Computed values

| crystal | symmetry | case | functional | result |
|---|---|---|---|---|
| LaPd2Al | P63/mmc | - | SevenNet-l3i5 (machine-learned potential) | lowest optical phonon at the zone centre (negative if imaginary) 47.67 cm⁻¹ |
| Hf2RhPt3 | P4mm | on the lattice of Hf2RhAu3 | r2SCAN-L | density of states within about 0.2 eV of the Fermi level 0.880 states/eV per atom |